Bi3Se4 in R-3m, S substituting for Se (6-fold site), 1 in 16
functional: r2SCAN+SOC
density of states within about 0.4 eV of the Fermi level: 0.323 states/eV per atom

Ti2Al2Hf2C5 in R-3m, O substituting for C (5-fold site), 1 in 15
functional: HSE03
density of states within about 0.4 eV of the Fermi level: 0.281 states/eV per atom